Calculated properties

[DFT (r2SCAN)] monoclinic Pb₈S₅Se₃ (#6), neutral V_{Pb} center (site 1 of 8), 32-atom host supercell: mean outward shift of the defect site's first shell of neighbours = 0.151 Å, largest shift of a host atom = 0.209 Å
[TM] orthorhombic ScInS₃ (#36), free-standing 2D crystal, 2-layer-thick film: computed smallest direct gap = 2.131 eV
[r2SCAN+SOC] tetragonal Ca₂AgAl₇ (#99), Li_{Ag} center, sublattice concentration 1/4: substitution energy = 0.62 eV
[DFT (r2SCAN)] trigonal HfTaNbN₃ (#156), neutral V_{Hf} center (site 1 of 2), 48-atom host supercell: mean outward shift of the defect site's first shell of neighbours = 0.044 Å, largest shift of a host atom = 0.071 Å
[DFT (r2SCAN)] Pt3Ni5 (R3m), (11-20) surface, 5.3 Å film (remark: doubtful: it includes the strain energy of another functional's geometry): surface energy = 2.14 J/m²
[r2SCAN+SOC] TaCuAl6 (P4/mmm): density of states within about 0.4 eV of the Fermi level = 0.486 states/eV per atom
[OFR2] cubic Nb₆WAl (#200), Ga_{Al} center, sublattice concentration 1/4: density of states within about 0.4 eV of the Fermi level = 0.820 states/eV per atom
[DFT (PBEsol)] NpAs (Fm-3m): magnetic moment = 1.89 μB per atom